tetragonal Be2Zn3SSe4 (No. 119), phosphorus at the sulfur position, 1 in 5 | HSE06 | theoretical largest spacing between adjacent energy levels near the Fermi level: 1.952 eV | theoretical electronic gap between occupied and empty levels: 0.668 eV | net magnetic moment of the simulation cell (spin only): 1 Bohr magnetons | highest spin moment of any atom: 0.345 Bohr magnetons
MgInBr3 (Pnma), (001) surface, 22.7 Å film | LDA | EA: 4.07 eV
BaZn2Sb2, (100) film, about 13 Å thick (on the ordered crystal's own axes) | optB88-vdW | WF: 3.88 eV
monoclinic Ni4ZnAl (No. 12), (100) facet, 7.6 Å film | HISS | D(E) averaged from about 0.2 eV below to about 0.2 eV above E_F: 0.514 states/eV per atom
orthorhombic Y5AgZn2 (No. 69), neutral missing yttrium atom (15-fold site), 32-atom cell, from the pure elements | PBEsol | formation energy: 2.23 eV
tetragonal Ti3Fe2Al (No. 123) | PET-OMat-S (machine-learned potential) | lowest Γ-point phonon frequency excluding acoustic modes (imaginary reported as negative): 106.2 cm^-1
PtNiAl2, (110) film, about 8 Å thick, with Fe for the outermost Al | PBEsol | WF: 4.80 eV
orthorhombic Ag2PO4 (No. 70), (001) facet, 11.8 Å film | r²SCAN | surface energy σ: 0.64 J m⁻²
rhombohedral Co2Al3 (No. 166) | MS-B86bl | D(E) averaged from about 0.2 eV below to about 0.2 eV above E_F: 0.555 states/eV per atom | near-E_F spin polarization: -27.51 % | highest spin moment of any atom: 0.896 Bohr magnetons
rhombohedral cesium hexafluoroiodate(V) (CsIF6) (No. 148) | B3PW91 | theoretical largest spacing between adjacent energy levels near the Fermi level: 5.701 eV | theoretical electronic gap between occupied and empty levels: 5.701 eV
trigonal In2GaPSb2 (No. 156), (11-20) facet, 6.5 Å film | r²SCAN | surface energy σ: 0.53 J m⁻²
monoclinic Al2Te5 (No. 12), sheet, 2 layers | rVV10 | EA: 3.94 eV
cubic PuPt2 (No. 227), neutral plutonium antisite on the platinum site, 24-atom cell | PBEsol | D(E) averaged from about 0.4 eV below to about 0.4 eV above E_F: 2.356 states/eV per atom | near-E_F spin polarization: 80.78 % | net magnetic moment of the simulation cell (spin only): 48.16 Bohr magnetons | highest spin moment of any atom: 5.058 Bohr magnetons
rhombohedral Mn2Ni3Ge (No. 166), gallium at the germanium position, 1 in 4 | r²SCAN | D(E) averaged from about 0.4 eV below to about 0.4 eV above E_F: 0.531 states/eV per atom | near-E_F spin polarization: -20.55 % | net magnetic moment of the simulation cell (spin only): 36.04 Bohr magnetons | highest spin moment of any atom: 4.024 Bohr magnetons
Ga2Al3PAs4 (R3m) | evGW0@PBEsol | theoretical largest spacing between adjacent energy levels near the Fermi level: 1.981 eV | theoretical electronic gap between occupied and empty levels: 1.981 eV
HfTiN2O (I4mm), Zr substituting for Ti, 1 in 5 | LDA (remark: doubtful: it includes the strain energy of another functional's geometry) | substitution energy E_sub: -0.39 eV